[HSE06 on r2SCAN geometries] amorphous indium gallium zinc oxide with an atomic ratio of In:Ga:Zn = 10:1:1, In atom (bonded to 6 O; 3.99 Å from the defect) at interstitial H (charge -1; as H on metal; nearest metals In at 1.9 Å, In at 2.2 Å, Ga at 2.9 Å, Zn at 2.9 Å and In at 3.1 Å) (remark: such values missed their lab check, which had only other elements; a learned potential made the glass; usually not the lowest form at this charge): C_Q(¹¹⁵In) = -165 MHz
[r²SCAN] amorphous indium gallium zinc oxide with an atomic ratio of In:Ga:Zn = 2:3:1, In atom (bonded to 6 O at 2.05 to 2.44 Å), quenched sample no. 3, free of defects (remark: such values missed their lab check, which had only other elements; a learned potential made the glass): C_Q(¹¹⁵In) = 311 MHz, electric field gradient asymmetry parameter = 0.47
[LAK on r2SCAN geometries] amorphous In-Zn-O with In:Zn = 5:1, In atom (bonded to 5 O and 1 H; to 5 O without the defect; 2.33 Å from the defect) at interstitial H (charge -1; as H on metal; nearest metals In at 1.9 Å, In at 1.9 Å, In at 2.3 Å, In at 3.0 Å and Zn at 3.6 Å) (remark: such values missed their lab check, which had only other elements; a learned potential made the glass; usually not the lowest form at this charge): C_Q(¹¹⁵In) = -313 MHz
[HSE06 on r2SCAN geometries] amorphous indium gallium zinc oxide with an atomic ratio of In:Ga:Zn = 2:1:2, In atom (bonded to 5 O; 2.42 Å from the defect) at an O vacancy with one H 3.5 Å away (charge -1; as H on metal; the missing O was bonded to 1 In, 1 Ga and 1 Zn; the metals nearest to the vacant site are Zn at 1.7 Å, In at 1.9 Å, In at 2.4 Å, Zn at 3.3 Å and In at 3.4 Å) (remark: such values missed their lab check, which had only other elements; a learned potential made the glass; it may ionize in a larger cell; metals trap two of the electrons, and in HSE06 such forms are almost never as stable as charge +1): C_Q(¹¹⁵In) = 273 MHz
[LAK on r2SCAN geometries] amorphous In-Ga-Zn oxide (In:Ga:Zn = 3:1:1), In atom (bonded to 6 O; 2.67 Å from the defect) at interstitial H (charge -1; as a hydroxyl; nearest metals Ga at 2.5 Å, In at 2.7 Å, Ga at 2.7 Å, In at 2.9 Å and Ga at 3.1 Å) (remark: such values missed their lab check, which had only other elements; a learned potential made the glass; it may ionize in a larger cell; metals trap two of the electrons, and in HSE06 such forms are almost never as stable as charge +1; includes a lasting rearrangement of the glass): C_Q(¹¹⁵In) = 153 MHz
[LAK on r2SCAN geometries] amorphous In-Ga-O with In:Ga = 2:1, In atom (bonded to 5 O and 1 H; to 6 O without the defect; 2.27 Å from the defect) at an O vacancy holding one H (charge -1; as H on metal; the missing O was bonded to 2 In and 1 Ga; nearest metals Ga at 1.9 Å, In at 2.2 Å, In at 2.3 Å, In at 3.0 Å and In at 3.6 Å) (remark: such values missed their lab check, which had only other elements; a learned potential made the glass; it may ionize in a larger cell; metals trap two of the electrons, and in HSE06 such forms are almost never as stable as charge +1; includes a lasting rearrangement of the glass): C_Q(¹¹⁵In) = 234 MHz
[HSE06 on r2SCAN geometries] In2O3 (amorphous), In atom (bonded to 5 O and 1 H; to 5 O without the defect; 2.02 Å from the defect) at interstitial H (charge -1; as H on metal; nearest metals In at 1.8 Å, In at 2.0 Å, In at 2.9 Å, In at 3.1 Å and In at 3.1 Å) (remark: such values missed their lab check, which had only other elements; a learned potential made the glass; usually not the lowest form at this charge; includes a lasting rearrangement of the glass): C_Q(¹¹⁵In) = 233 MHz
[HSE06 on r2SCAN geometries] amorphous In-Ga-O with In:Ga = 1:1, In atom (bonded to 6 O; 2.61 Å from the defect) at interstitial H (charge +1; as a hydroxyl; nearest metals Ga at 2.4 Å, In at 2.6 Å, In at 2.6 Å, In at 2.7 Å and In at 2.9 Å) (remark: such values missed their lab check, which had only other elements; a learned potential made the glass): C_Q(¹¹⁵In) = 155 MHz
[HSE06 on r2SCAN geometries] amorphous In-Zn-O with In:Zn = 1:2, In atom (bonded to 6 O at 2.11 to 2.34 Å), quenched sample no. 3, free of defects (remark: such values missed their lab check, which had only other elements; a learned potential made the glass; the sign means little, as η is near 1): C_Q(¹¹⁵In) = 173 MHz
[HSE06 on r2SCAN geometries] amorphous In-Zn-O with In:Zn = 1:5, In atom (bonded to 5 O; 2.90 Å from the defect) at an O vacancy (charge +2; the missing O was bonded to 2 In and 2 Zn; nearest metals Zn at 2.0 Å, In at 2.4 Å, Zn at 2.6 Å, In at 2.9 Å and Zn at 3.3 Å) (remark: such values missed their lab check, which had only other elements; a learned potential made the glass): C_Q(¹¹⁵In) = 218 MHz
[LAK on r2SCAN geometries] amorphous In-Zn-O with In:Zn = 1:3, In atom (bonded to 6 O; 3.34 Å from the defect) at an O vacancy with one H 2.1 Å away (charge -1; as H on metal; the missing O was bonded to 2 In and 2 Zn; the metals nearest to the vacant site are Zn at 1.7 Å, In at 2.0 Å, Zn at 2.3 Å, In at 2.6 Å and Zn at 2.6 Å) (remark: such values missed their lab check, which had only other elements; a learned potential made the glass; it may ionize in a larger cell; metals trap two of the electrons, and in HSE06 such forms are almost never as stable as charge +1): C_Q(¹¹⁵In) = 131 MHz
[LAK on r2SCAN geometries] amorphous In-Zn-O with In:Zn = 2:1, In atom (bonded to 5 O; 2.71 Å from the defect) at interstitial H (charge -1; as a hydroxyl; nearest metals Zn at 2.5 Å, Zn at 2.6 Å, In at 2.7 Å, In at 2.8 Å and In at 2.9 Å) (remark: such values missed their lab check, which had only other elements; a learned potential made the glass; metals trap two of the electrons, and in HSE06 such forms are almost never as stable as charge +1; includes a lasting rearrangement of the glass): C_Q(¹¹⁵In) = 174 MHz
[r²SCAN] amorphous indium gallium zinc oxide with an atomic ratio of In:Ga:Zn = 5:1:6, In atom (bonded to 5 O; 3.90 Å from the defect) at an O vacancy holding two H (charge 0; as one H on metal and a hydroxyl; the missing O was bonded to 2 In and 1 Ga; nearest metals Ga at 1.9 Å, In at 2.3 Å, In at 2.5 Å, Zn at 3.2 Å and Zn at 3.8 Å) (remark: such values missed their lab check, which had only other elements; a learned potential made the glass; it may ionize in a larger cell; the sign means little, as η is near 1): C_Q(¹¹⁵In) = -400 MHz, electric field gradient asymmetry parameter = 0.99
[LAK on r2SCAN geometries] amorphous indium gallium zinc oxide with an atomic ratio of In:Ga:Zn = 3:2:1, In atom (neighbours O at 2.07, 2.17, 2.18 and 2.28 Å; H at 1.75 Å; nearest metal Ga at 3.22 Å; 1.75 Å from the defect) at interstitial H (charge -1; as H on metal; nearest metals In at 1.8 Å, Ga at 2.5 Å, Zn at 2.7 Å, In at 3.0 Å and Ga at 3.1 Å) (remark: such values missed their lab check, which had only other elements; a learned potential made the glass; usually not the lowest form at this charge): C_Q(¹¹⁵In) = -431 MHz, electric field gradient asymmetry parameter = 0.37
[LAK on r2SCAN geometries] amorphous In-Ga-O with In:Ga = 3:1, In atom (bonded to 5 O; 2.69 Å from the defect) at interstitial H (charge +1; as a hydroxyl; nearest metals Ga at 2.4 Å, In at 2.6 Å, In at 2.7 Å, In at 3.4 Å and In at 3.6 Å) (remark: such values missed their lab check, which had only other elements; a learned potential made the glass; the sign means little, as η is near 1): C_Q(¹¹⁵In) = 169 MHz
[LAK on r2SCAN geometries] amorphous In-Ga-Zn oxide (In:Ga:Zn = 2:1:3), In atom (bonded to 5 O; to 6 O without the defect; 2.28 Å from the defect) at an O vacancy with one H 2.6 Å away (charge -1; as H on metal; the missing O was bonded to 3 In and 1 Zn; the metals nearest to the vacant site are In at 1.8 Å, Zn at 2.3 Å, In at 2.3 Å, In at 2.6 Å and Zn at 2.8 Å) (remark: such values missed their lab check, which had only other elements; a learned potential made the glass; it may ionize in a larger cell; metals trap two of the electrons, and in HSE06 such forms are almost never as stable as charge +1; the sign means little, as η is near 1): C_Q(¹¹⁵In) = 119 MHz
[r²SCAN] amorphous In-Ga oxide (In:Ga = 1:2), In atom (bonded to 6 O; 2.45 Å from the defect) at an O vacancy holding two H (charge +2; as one H on metal and a hydroxyl; the missing O was bonded to 2 In and 1 Ga; nearest metals Ga at 1.9 Å, In at 2.7 Å, Ga at 3.0 Å, Ga at 3.2 Å and In at 3.4 Å) (remark: such values missed their lab check, which had only other elements; a learned potential made the glass): C_Q(¹¹⁵In) = -132 MHz, electric field gradient asymmetry parameter = 0.69
[r²SCAN] amorphous indium gallium zinc oxide with an atomic ratio of In:Ga:Zn = 1:1:2, In atom (bonded to 5 O and 1 H; to 5 O without the defect; 1.87 Å from the defect) at interstitial H (charge -1; as H on metal; nearest metals Ga at 1.7 Å, In at 1.9 Å, Zn at 2.8 Å, Zn at 2.9 Å and Zn at 3.2 Å) (remark: such values missed their lab check, which had only other elements; a learned potential made the glass; usually not the lowest form at this charge; the sign means little, as η is near 1): C_Q(¹¹⁵In) = -247 MHz, electric field gradient asymmetry parameter = 0.93
[HSE06 on r2SCAN geometries] amorphous In-Ga oxide (In:Ga = 1:5), In atom (bonded to 4 O and 1 H; to 4 O without the defect; 2.02 Å from the defect) at interstitial H (charge -1; as H on metal; nearest metals Ga at 1.6 Å, In at 2.0 Å, In at 3.3 Å, Ga at 3.4 Å and Ga at 3.5 Å) (remark: such values missed their lab check, which had only other elements; a learned potential made the glass; usually not the lowest form at this charge): C_Q(¹¹⁵In) = -302 MHz
[r²SCAN] amorphous InGaZnO4 of low density (5.53 g/cm³), In atom (neighbours O at 2.07, 2.09, 2.14 and 2.27 Å; H at 1.98 Å; nearest metal Zn at 3.17 Å; 1.98 Å from the defect) at an O vacancy with one H 2.6 Å away (charge -1; as H on metal; the missing O was bonded to 2 In and 1 Zn; the metals nearest to the vacant site are In at 1.5 Å, In at 1.9 Å, Zn at 3.3 Å, Zn at 3.4 Å and Zn at 3.5 Å) (remark: such values missed their lab check, which had only other elements; a learned potential made the glass; the structure isn't a minimum in HSE06; metals trap two of the electrons, and in HSE06 such forms are almost never as stable as charge +1): C_Q(¹¹⁵In) = -248 MHz, electric field gradient asymmetry parameter = 0.41
[LAK on r2SCAN geometries] amorphous In-Ga-Zn oxide (In:Ga:Zn = 2:1:1), In atom (bonded to 5 O; to 6 O without the defect; 2.41 Å from the defect) at an O vacancy holding one H (charge +1; as H on metal; the missing O was bonded to 3 In and 1 Zn; nearest metals In at 2.0 Å, Zn at 2.0 Å, In at 2.3 Å, In at 2.4 Å and Ga at 3.2 Å) (remark: such values missed their lab check, which had only other elements; a learned potential made the glass): C_Q(¹¹⁵In) = -98 MHz